With r2SCAN, we obtain for Sn3GaPd in C2/m, monoclinic a volume-normalised absorption cross-section of a small spherical particle in water over 400–700 nm of 8.6 μm²/μm³ and a volume-normalised absorption cross-section of a small spherical particle in water over 700–1350 nm of 2.5 μm²/μm³.
Calculations on Ga6Rh4La in P-6m2, hexagonal with r2SCAN yield a volume-normalised absorption cross-section of a small spherical particle in water over 400–700 nm of 19 μm²/μm³ and a volume-normalised absorption cross-section of a small spherical particle in water over 700–1350 nm of 4.2 μm²/μm³.
With r2SCAN, we obtain for Zr4ZnSb in P4/mcc a volume-normalised absorption cross-section of a small spherical particle in water over 400–700 nm of 17 μm²/μm³ and a volume-normalised absorption cross-section of a small spherical particle in water over 700–1350 nm of 5.5 μm²/μm³.
With r2SCAN, we obtain for Ba2CuAu6Ge in R-3m a volume-normalised absorption cross-section of a small spherical particle in water over 400–700 nm of 24 μm²/μm³ and a volume-normalised absorption cross-section of a small spherical particle in water over 700–1350 nm of 7.5 μm²/μm³.
With r2SCAN, we obtain for Pt3PdCaB in P6/mmm, hexagonal a volume-normalised absorption cross-section of a small spherical particle in water over 400–700 nm of 17 μm²/μm³ and a volume-normalised absorption cross-section of a small spherical particle in water over 700–1350 nm of 5.2 μm²/μm³.
With r2SCAN, we obtain for MoTiB4 in Immm, orthorhombic a volume-normalised absorption cross-section of a small spherical particle in water over 400–700 nm of 20 μm²/μm³ and a volume-normalised absorption cross-section of a small spherical particle in water over 700–1350 nm of 3.2 μm²/μm³.
Calculations on Ga2Ni4Ti3 in P-3m1, trigonal with r2SCAN yield a volume-normalised absorption cross-section of a small spherical particle in water over 400–700 nm of 11 μm²/μm³ and a volume-normalised absorption cross-section of a small spherical particle in water over 700–1350 nm of 5.3 μm²/μm³.
With r2SCAN, we obtain for Mg3Ca4 in P6/mmm, hexagonal a volume-normalised absorption cross-section of a small spherical particle in water over 400–700 nm of 62 μm²/μm³ and a volume-normalised absorption cross-section of a small spherical particle in water over 700–1350 nm of 2.5 μm²/μm³.
Calculations on Zn2YbAs2 in P-3m1, trigonal with r2SCAN yield a volume-normalised absorption cross-section of a small spherical particle in water over 400–700 nm of 4.9 μm²/μm³ and a volume-normalised absorption cross-section of a small spherical particle in water over 700–1350 nm of 3.7 μm²/μm³.
Calculations on AlMg2Sc3 in P-3m1, trigonal with r2SCAN yield a volume-normalised absorption cross-section of a small spherical particle in water over 400–700 nm of 20 μm²/μm³ and a volume-normalised absorption cross-section of a small spherical particle in water over 700–1350 nm of 4.9 μm²/μm³.
Calculations on SmNiGa4 in Cmcm with r2SCAN yield a volume-normalised absorption cross-section of a small spherical particle in water over 400–700 nm of 12 μm²/μm³ and a volume-normalised absorption cross-section of a small spherical particle in water over 700–1350 nm of 4.1 μm²/μm³.
Calculations on PdCo2Zr2Hf5 in P4/mbm, tetragonal with r2SCAN yield a volume-normalised absorption cross-section of a small spherical particle in water over 400–700 nm of 14 μm²/μm³ and a volume-normalised absorption cross-section of a small spherical particle in water over 700–1350 nm of 6.0 μm²/μm³.
With r2SCAN, we obtain for AlPt3Ca2Ge4 in P-4m2, tetragonal a volume-normalised absorption cross-section of a small spherical particle in water over 400–700 nm of 22 μm²/μm³ and a volume-normalised absorption cross-section of a small spherical particle in water over 700–1350 nm of 7.0 μm²/μm³.
Calculations on Ga3AuPt4La2 in P-4m2, tetragonal with r2SCAN yield a volume-normalised absorption cross-section of a small spherical particle in water over 400–700 nm of 20 μm²/μm³ and a volume-normalised absorption cross-section of a small spherical particle in water over 700–1350 nm of 5.9 μm²/μm³.
Calculations on Rh2GeAs in P2_1/m, monoclinic with r2SCAN yield a volume-normalised absorption cross-section of a small spherical particle in water over 400–700 nm of 10 μm²/μm³ and a volume-normalised absorption cross-section of a small spherical particle in water over 700–1350 nm of 3.3 μm²/μm³.
Calculations on Y2ZrAs3 in I4/mmm with r2SCAN yield a volume-normalised absorption cross-section of a small spherical particle in water over 400–700 nm of 12 μm²/μm³ and a volume-normalised absorption cross-section of a small spherical particle in water over 700–1350 nm of 10 μm²/μm³.
With r2SCAN, we obtain for Pd6ZrSr in P4/mmm, tetragonal a volume-normalised absorption cross-section of a small spherical particle in water over 400–700 nm of 12 μm²/μm³ and a volume-normalised absorption cross-section of a small spherical particle in water over 700–1350 nm of 3.7 μm²/μm³.
Calculations on Mg4LaCa in Imm2, orthorhombic with r2SCAN yield a volume-normalised absorption cross-section of a small spherical particle in water over 400–700 nm of 33 μm²/μm³ and a volume-normalised absorption cross-section of a small spherical particle in water over 700–1350 nm of 4.7 μm²/μm³.
Calculations on ZnAu11Sr in C2/m, monoclinic with r2SCAN yield a volume-normalised absorption cross-section of a small spherical particle in water over 400–700 nm of 27 μm²/μm³ and a volume-normalised absorption cross-section of a small spherical particle in water over 700–1350 nm of 3.3 μm²/μm³.
With r2SCAN, we obtain for Mo3Nb in P4/mmm, tetragonal a volume-normalised absorption cross-section of a small spherical particle in water over 400–700 nm of 10 μm²/μm³ and a volume-normalised absorption cross-section of a small spherical particle in water over 700–1350 nm of 3.8 μm²/μm³.
Calculations on MgAgGa14 in P4/mmm with r2SCAN yield a volume-normalised absorption cross-section of a small spherical particle in water over 400–700 nm of 2.6 μm²/μm³ and a volume-normalised absorption cross-section of a small spherical particle in water over 700–1350 nm of 0.68 μm²/μm³.
Calculations on IrMoTa6 in I4/mmm, tetragonal with r2SCAN yield a volume-normalised absorption cross-section of a small spherical particle in water over 400–700 nm of 12 μm²/μm³ and a volume-normalised absorption cross-section of a small spherical particle in water over 700–1350 nm of 4.3 μm²/μm³.
Calculations on ZnSc2Si2 in P4/mbm, tetragonal with r2SCAN yield a volume-normalised absorption cross-section of a small spherical particle in water over 400–700 nm of 12 μm²/μm³ and a volume-normalised absorption cross-section of a small spherical particle in water over 700–1350 nm of 5.8 μm²/μm³.
Calculations on Zr9Mo4S in P63/mmc with r2SCAN yield a volume-normalised absorption cross-section of a small spherical particle in water over 400–700 nm of 12 μm²/μm³ and a volume-normalised absorption cross-section of a small spherical particle in water over 700–1350 nm of 4.0 μm²/μm³.